DFT results

1. Rh3Ru3H4 (R-3m): r2SCAN meta-GGA density 11.20 g/cm³, energy above competing phases 120 meV/atom, cohesive energy 4.36 eV/atom, states at Fermi level 0.71 per eV per atom
2. Li2O2 (Pnnm): r2SCAN meta-GGA density 2.15 g/cm³, energy above competing phases 34 meV/atom, cohesive energy 3.70 eV/atom; vs experiment: Li2O2 (P63/mmc): density 2.31 g/cm³